Computed values

Li3Ni4SbO8 [C2/m, monoclinic]; PBE0; DFT-PBE0 energy gap Eg: 4.03 eV
KAgCO3 [Ibca, orthorhombic]; PBE0; DFT-PBE0 energy gap Eg: 4.55 eV
ScP3O9 [P-1, triclinic]; PBE0; DFT-PBE0 energy gap Eg: 8.34 eV
Zn2FeTi2AsP6O24 [R3, rhombohedral]; PBE0; DFT-PBE0 energy gap Eg: 3.91 eV